formula, space group, case, theory, remark, result
In3Al2AsSb4, R3m, +1% biaxial strain in the (10-10) plane, hybrid DFT (HSE06), -, calculated bandgap energy 0.2 eV
monoclinic Ga2AlB3N2Sb4, "Cm, monoclinic", -, PBEsol+D3(BJ), -, calculated bandgap energy 0.0 eV
orthorhombic YCuAg3Zn2, "Fmm2, orthorhombic", -, DFT (PBEsol), -, bulk elastic modulus 105 GPa
trigonal Sc2B, "P-3m1, trigonal", same cell size and shape as Sc2C, HSE06+D3(BJ), without LO-TO splitting, ω_max(Γ) 581 cm^-1
cubic HfRuAl2, "F-43m, cubic", -, MN12-SX, -, calculated lowest direct band-gap energy E_dir 0.506 eV
tetragonal Mg3SnS4, "P4/mmm, tetragonal", under +5.4% shear between [100] and [001], hybrid DFT (HSE06), -, mean density of states in a window of roughly ±0.2 eV centred on E_F 0.015 states/eV per atom; ΔE vs. the undeformed cell 6.705 meV atom⁻¹; shear component of the stress tensor 2.022 GPa
tetragonal ordered In0.5Al0.5P, "P-4m2, tetragonal", (110) plane strained biaxially by +1%, DFT (r2SCAN), -, strain perpendicular to the (110) plane -1.039 %
tetragonal Mg2ZrCu, "I4/mmm, tetragonal", -, r2SCAN-L, -, mean density of states in a window of roughly ±0.2 eV centred on E_F 0.499 states/eV per atom